First-principles data

Compound & Space group & Case & Theory & Result \\
\hline
LiSrIrH6 & F-43m & - & r2SCAN meta-GGA & static dielectric constant ε$_0$ 20.8 \\
B1 indium mononitride & - & -2.4% biaxial strain in the (110) plane & GFN1-xTB (tight binding) & lowest ω$_{opt}$(Γ) (< 0 if imaginary) 248.5 1/cm \\
Ba$_2$Al$_4$Si$_3$As & P-4m2 & - & DFT (PBEsol) & mean atomic volume 21.7 Å³/atom \\
AlInSi$_2$O$_7$ & C2 & - & r2SCAN-L & mean atomic volume 10.7 Å³/atom \\